According to PET-OMAD-S (machine-learned potential), Nb₄CN [Cmmm, #65] (on the lattice of Hf4CN) has a lowest optical phonon at the zone centre (negative if imaginary) of -245.7 cm⁻¹.